First-principles data

Formula & Space group & Case & lab value & Theory & Remark & Result \\
\hline
Lu2Pd5B4 (lutetium palladium boride) & Fmmm & - & - & SOGGA11 & - & volume 14 Å³ per atom \\
InAlPAs & P3m1 & on the lattice of InAlPSb & - & hybrid DFT (HSE06) & - & computed band gap 0.8 eV \\
Li3SbTe4 & Cmmm & - & - & WC & doubtful: it includes the strain energy of another functional's geometry & formation energy -0.5 eV per atom \\
C8H10N14O4 & P-1 & +2% biaxial strain in (001), no Poisson relaxation & - & PBEsol0 & - & computed band gap 3.9 eV \\
RuCuAl2 intermetallic & P4/mmm & - & - & BEEF-vdW & - & density of states within about 0.2 eV of the Fermi level 0.306 states/eV per atom; mean Fermi velocity 6.531 10⁵ m/s \\
ScMnSn intermetallic & Pnma & - & - & PET-OMat-S (machine-learned potential) & - & shear modulus (Hill average) 30.26 GPa; Young's modulus (Hill average) 78.48 GPa; Poisson's ratio (Hill average) 0.297; longitudinal speed of sound in a polycrystal 4.178 km/s; transverse speed of sound in a polycrystal 2.246 km/s; elastic Debye temperature 274.3 K \\
GeSnC & Ima2 & under an applied pressure of 9 GPa & - & MS-PBEl & - & density of states within about 0.2 eV of the Fermi level 0.364 states/eV per atom \\
Mo2SSe2Te & P3m1 & under biaxial strain of +2% in the (0001) plane & - & r2SCAN+rVV10 & - & computed band gap 0.2 eV \\
coloradoite (mercury telluride) & - & under biaxial strain of -1% in the (110) plane & - & LAK & - & energy relative to the unstrained cell 1.425 meV/atom; mean in-plane stress, positive in tension -0.597 GPa \\
Ca4Bi4O8IBr3 & Cm & under biaxial strain of -1.5% in the (010) plane & - & MACE-MPA-0 (machine-learned potential) & - & energy relative to the unstrained cell 3.036 meV/atom; mean in-plane stress, positive in tension -1.557 GPa \\
nickel digermanide & C2/m & +3% [100] uniaxial strain & - & DFT (r2SCAN) & - & volume 15 Å³ per atom \\
epsilon-Bi2O3 & Pccn & +1% uniaxial strain along [100] & unstrained Bi2O3 (P21/c): refractive index = 2.45 (at 589 nm) & evGW0@PBEsol & - & onset of strong absorption (10 per μm) 4.064 eV; reflectance at 589 nm 15.90 %; refractive index at 589 nm 2.326; extinction coefficient at 589 nm 0.000; refractive index at 193 nm 2.400; extinction coefficient at 193 nm 1.593 \\